Task: estimate the DFT-r2SCAN result for the recoil ejection of F from the surface of dimerized Si(100) (2×1) precovered with one H per dimer atom and loaded with an additional 2.5 HF per nm² (T = 0 K, cell area A = 1.18 nm², outward recoil ⊥ surface, outermost F bound to 1 surface Si) (remark: Bader's method divides the host's own bonds unreliably).
Answer: average QTAIM charge of the Si atoms directly bonded to it before the impulse 2.13 e